Simulation summary

non-crystalline In–Ga–Zn oxide with [In]:[Ga]:[Zn] = 1:4:1, O atom (bonded to 2 In and 2 Ga at 1.87 to 2.50 Å), defect-free, quenched sample 8 / r²SCAN with semicore states (remark: such values missed their lab check; a learned potential made the glass) / ¹⁷O quadrupole coupling constant (C_Q) 4.00 MHz
amorphous oxide of In and Ga in the atomic ratio 2:1, O atom (bonded to 2 In and 1 Ga; 3.29 Å from the defect) at an O vacancy (charge 0; the missing O was bonded to 4 In; nearest metals In at 1.6 Å, In at 2.2 Å, In at 2.2 Å, In at 2.6 Å and In at 3.6 Å) / r²SCAN (remark: such values missed their lab check; a learned potential made the glass) / ¹⁷O quadrupole coupling constant (C_Q) 5.33 MHz / η_Q 0.34
non-crystalline In–Ga–Zn oxide with [In]:[Ga]:[Zn] = 3:2:1, O atom (bonded to 2 In and 1 Ga; 2.86 Å from the defect) at an O vacancy holding one H (charge -1; as H on metal; the missing O was bonded to 3 In; nearest metals In at 1.9 Å, In at 2.0 Å, In at 2.4 Å, In at 3.0 Å and Ga at 3.5 Å) / HSE06 on r²SCAN geometries (remark: such values missed their lab check; a learned potential made the glass; metals trap two of the electrons, and in HSE06 such forms are almost never as stable as charge +1) / ¹⁷O quadrupole coupling constant (C_Q) 3.51 MHz
amorphous oxide of Ga and Zn in the atomic ratio 1:1, O atom (bonded to 2 Ga and 1 Zn; 3.18 Å from the defect) at an O vacancy holding two H (charge +2; as one H on metal and a hydroxyl; the missing O was bonded to 2 Ga and 1 Zn; nearest metals Ga at 1.8 Å, Zn at 2.2 Å, Ga at 2.9 Å, Zn at 3.1 Å and Ga at 3.2 Å) / HSE06 on r²SCAN geometries (remark: such values missed their lab check; a learned potential made the glass) / ¹⁷O quadrupole coupling constant (C_Q) 5.70 MHz
amorphous oxide of In and Ga in the atomic ratio 1:5, O atom (bonded to 1 In and 2 Ga; 1.97 Å from the defect) at an O vacancy (charge +2; the missing O was bonded to 3 Ga; nearest metals Ga at 2.1 Å, Ga at 2.3 Å, Ga at 2.7 Å, Ga at 2.7 Å and Ga at 3.8 Å) / LAK on r²SCAN geometries (remark: such values missed their lab check; a learned potential made the glass) / ¹⁷O quadrupole coupling constant (C_Q) 4.53 MHz
amorphous In-Ga-Zn oxide (In:Ga:Zn = 2:3:1), O atom (bonded to 1 In and 2 Ga; 3.84 Å from the defect) at interstitial H (charge -1; as a hydroxyl; nearest metals Zn at 2.2 Å, In at 2.4 Å, In at 2.6 Å, In at 2.8 Å and Ga at 3.3 Å) / r²SCAN (remark: such values missed their lab check; a learned potential made the glass; metals trap two of the electrons, and in HSE06 such forms are almost never as stable as charge +1) / ¹⁷O quadrupole coupling constant (C_Q) 5.43 MHz / η_Q 0.44
amorphous oxide of Ga and Zn in the atomic ratio 2:1, O atom (bonded to 1 Ga and 3 Zn; 3.16 Å from the defect) at an O vacancy holding two H (charge 0; as two H on metals; the missing O was bonded to 2 Ga and 1 Zn; nearest metals Ga at 2.0 Å, Zn at 2.0 Å, Ga at 2.3 Å, Ga at 3.2 Å and Ga at 3.2 Å) / LAK on r²SCAN geometries (remark: such values missed their lab check; a learned potential made the glass) / ¹⁷O quadrupole coupling constant (C_Q) 2.51 MHz
amorphous oxide of Ga and Zn in the atomic ratio 1:5, O atom (bonded to 1 Ga and 3 Zn at 1.88 to 2.16 Å), defect-free, quenched sample 5 / LAK on r²SCAN geometries (remark: such values missed their lab check; a learned potential made the glass) / ¹⁷O quadrupole coupling constant (C_Q) 3.75 MHz
non-crystalline In–Ga–Zn oxide with [In]:[Ga]:[Zn] = 2:1:3, O atom (neighbours Ga at 1.86 Å (which has 4 O), Zn at 1.89 Å (4 O), Zn at 2.02 Å (4 O); 3.76 Å from the defect) at an O vacancy holding one H (charge -1; as H on metal; the missing O was bonded to 2 In and 1 Ga; nearest metals Ga at 2.0 Å, In at 2.4 Å, In at 2.4 Å, Zn at 3.1 Å and Ga at 3.1 Å) / r²SCAN (remark: such values missed their lab check; a learned potential made the glass; it may ionize in a larger cell; metals trap two of the electrons, and in HSE06 such forms are almost never as stable as charge +1; includes a lasting rearrangement of the glass; the sign means little, as η is near 1) / ¹⁷O quadrupole coupling constant (C_Q) 2.94 MHz / η_Q 0.95
amorphous oxide of In and Ga in the atomic ratio 1:1, O atom (bonded to 1 In and 3 Ga at 1.93 to 2.25 Å), defect-free, quenched sample 6 / r²SCAN with semicore states (remark: such values missed their lab check; a learned potential made the glass) / ¹⁷O quadrupole coupling constant (C_Q) -2.98 MHz
a-InGaZnO₄ (cooling rate 3 K/ps), O atom (bonded to 2 In and 1 Ga; 2.79 Å from the defect) at an O vacancy (charge 0; the missing O was bonded to 2 In and 1 Ga; nearest metals In at 1.4 Å, In at 2.3 Å, Ga at 2.4 Å, In at 3.1 Å and Zn at 3.2 Å) / HSE06 on r²SCAN geometries (remark: such values missed their lab check; a learned potential made the glass) / ¹⁷O quadrupole coupling constant (C_Q) 5.41 MHz
amorphous oxide of In and Ga in the atomic ratio 1:2, O atom (bonded to 3 Ga; 3.23 Å from the defect) at interstitial H (charge +1; as a hydroxyl; nearest metals Ga at 2.6 Å, Ga at 2.6 Å, Ga at 2.7 Å, Ga at 3.1 Å and In at 3.3 Å) / HSE06 on r²SCAN geometries (remark: such values missed their lab check; a learned potential made the glass; includes a lasting rearrangement of the glass) / ¹⁷O quadrupole coupling constant (C_Q) 5.40 MHz
non-crystalline In–Ga–Zn oxide with [In]:[Ga]:[Zn] = 1:2:1, O atom (bonded to 2 Ga and 1 Zn; 3.37 Å from the defect) at interstitial H (charge -1; as H on metal; nearest metals Ga at 1.5 Å, Zn at 2.3 Å, Ga at 3.1 Å, Ga at 3.2 Å and Ga at 3.2 Å) / r²SCAN (remark: such values missed their lab check; a learned potential made the glass; usually not the lowest form at this charge) / ¹⁷O quadrupole coupling constant (C_Q) -3.48 MHz / η_Q 0.89
amorphous oxide of In and Zn in the atomic ratio 1:1, O atom (bonded to 3 In and 1 Zn at 2.09 to 2.21 Å), defect-free, quenched sample 7 / r²SCAN with semicore states (remark: such values missed their lab check; a learned potential made the glass) / ¹⁷O quadrupole coupling constant (C_Q) -2.82 MHz
amorphous In-Ga-Zn oxide (In:Ga:Zn = 10:1:1), O atom (bonded to 4 In; 3.85 Å from the defect) at interstitial H (charge +1; as a hydroxyl; nearest metals In at 2.6 Å, In at 2.6 Å, Zn at 2.7 Å, In at 2.8 Å and In at 3.3 Å) / LAK on r²SCAN geometries (remark: such values missed their lab check; a learned potential made the glass) / ¹⁷O quadrupole coupling constant (C_Q) -2.20 MHz